1. tristrontium silicate (P4/ncc): DFT (r2SCAN) optical dielectric constant 3.21, ionic dielectric constant 9.79, refractive index 1.79, refractive index anisotropy (Δn) 0.006, reflectivity below the band gap 0.080, electronic polarizability volume 13.2 Å³ per formula unit; vs measured: refractive index = 1.785 (at 589 nm, least principal value)
2. Ba3Hf2MoO9 (C2/m): hybrid DFT (HSE06) optical dielectric constant 4.61, refractive index 2.15, refractive index anisotropy (Δn) 0.026, reflectivity below the band gap 0.133, electronic polarizability volume 27.9 Å³ per formula unit
3. As2BaF22Xe5 (Fmmm): DFT (r2SCAN) optical dielectric constant 2.27, ionic dielectric constant 3.41, refractive index 1.51, refractive index anisotropy (Δn) 0.127, reflectivity below the band gap 0.041, electronic polarizability volume 39.2 Å³ per formula unit
4. Ag2CdSiTe2Se2 (C2): r²SCAN and r²SCAN+rVV10 optical dielectric constant 8.24, ionic dielectric constant 2.77, refractive index 2.87, refractive index anisotropy (Δn) 0.121, reflectivity below the band gap 0.234, electronic polarizability volume 37.7 Å³ per formula unit
5. Ca2ZnAsP (Cmc21): DFT (r2SCAN) optical dielectric constant 8.79, ionic dielectric constant 7.29, refractive index 2.97, refractive index anisotropy (Δn) 0.042, reflectivity below the band gap 0.246, electronic polarizability volume 19.7 Å³ per formula unit
6. Bi2Mg2Sr (P-3m1): r²SCAN and r²SCAN+rVV10 optical dielectric constant 10.2, ionic dielectric constant 5.22, refractive index 3.20, refractive index anisotropy (Δn) 0.002, reflectivity below the band gap 0.274, electronic polarizability volume 28.5 Å³ per formula unit
7. AuGeSc (F-43m): hybrid DFT (HSE06) optical dielectric constant 18.1, refractive index 4.25, refractive index anisotropy (Δn) 0.000, reflectivity below the band gap 0.383, electronic polarizability volume 12.3 Å³ per formula unit
8. Ba5O14Sc6 (Cmc21): hybrid DFT (HSE06) optical dielectric constant 3.25, refractive index 1.80, refractive index anisotropy (Δn) 0.009, reflectivity below the band gap 0.082, electronic polarizability volume 47.0 Å³ per formula unit